DFT results

HfCu2Al5 (I4/mmm) by DFT-r2SCAN => C11 228 GPa, C12 49.8 GPa, C13 91.8 GPa, C33 183 GPa, C44 100 GPa, C66 63.5 GPa
BaNbO3 (P63/mmc) by DFT-r2SCAN => C11 210 GPa, C12 78.6 GPa, C13 82.9 GPa, C33 294 GPa, C44 50.1 GPa
CrMn3 (P4/mmm) by DFT-r2SCAN => C11 188 GPa, C12 1.5 GPa, C13 52.9 GPa, C33 151 GPa, C44 84.2 GPa, C66 19.0 GPa
CaS2O6 (R3) by r2SCAN+rVV10 => C15 0.9 GPa
FrLiS (P4/nmm) by r2SCAN+rVV10 => C11 48.6 GPa, C12 14.3 GPa, C13 19.1 GPa, C33 25.8 GPa, C44 18.8 GPa, C66 27.7 GPa
Hf2NiSi2 (C2/m) by DFT-r2SCAN => C11 268 GPa, C12 142 GPa, C13 129 GPa, C22 265 GPa, C23 120 GPa, C33 269 GPa
Hf3MoMn8 (P1) by DFT-r2SCAN => C24 4.9 GPa, C25 1.8 GPa, C26 3.0 GPa, C34 -6.3 GPa, C35 -2.4 GPa, C36 -1.5 GPa
Na4Ga3Si3O12Br (P-43n) by DFT-r2SCAN => C11 85.4 GPa, C12 48.0 GPa, C44 30.0 GPa
La2NiAu (Pmc21) by DFT-r2SCAN => C44 9.5 GPa, C55 13.9 GPa, C66 19.4 GPa
C11H13FN2O5 (P-1) by r2SCAN+rVV10 => C45 -1.2 GPa, C46 1.5 GPa, C56 -3.3 GPa
Na2H4TeO6 (C2/c) by r2SCAN+rVV10 => C46 -1.2 GPa
Fe4P3 (C2/m) by DFT-r2SCAN => C11 362 GPa, C12 113 GPa, C13 102 GPa, C22 222 GPa, C23 107 GPa, C33 331 GPa
GaZr5S8 (C2/m) by DFT-r2SCAN => C46 5.7 GPa
NdAuAl (Pnma) by DFT-r2SCAN => C11 148 GPa, C12 48.7 GPa, C13 66.3 GPa, C22 152 GPa, C23 76.8 GPa, C33 116 GPa
scheelite GdTaO4 by DFT-r2SCAN (remark: elastically unstable) => C16 -67.2 GPa
NbZnGa (Amm2) by DFT-r2SCAN => C44 108 GPa, C55 102 GPa, C66 101 GPa
CaMg6Ga6 (Immm) by DFT-r2SCAN => C44 19.0 GPa, C55 21.0 GPa, C66 26.7 GPa
LaSiP3 (P21/c) by DFT-r2SCAN => C11 118 GPa, C12 39.2 GPa, C13 47.2 GPa, C22 104 GPa, C23 37.6 GPa, C33 97.7 GPa
ferroelectric KH2PO4 by DFT-r2SCAN => C44 13.4 GPa, C55 12.7 GPa, C66 45.1 GPa
Ba3O2(PO4) (Cm) by DFT-r2SCAN => C44 27.1 GPa, C55 28.6 GPa, C66 7.1 GPa, C15 1.2 GPa, C25 0.8 GPa, C35 2.8 GPa
AlTaO4 (Cmmm) by DFT-r2SCAN => C44 155 GPa, C55 116 GPa, C66 64.2 GPa
Rh2Zn6Ga (C2/m) by DFT-r2SCAN => C46 2.4 GPa
Ti6GaN (R-3) by DFT-r2SCAN => C11 238 GPa, C12 91.2 GPa, C13 81.7 GPa, C33 252 GPa, C44 63.8 GPa, C14 11.6 GPa
SrIrGa (P4/nmm) by DFT-r2SCAN => C11 137 GPa, C12 32.2 GPa, C13 23.2 GPa, C33 41.9 GPa, C44 27.1 GPa, C66 51.8 GPa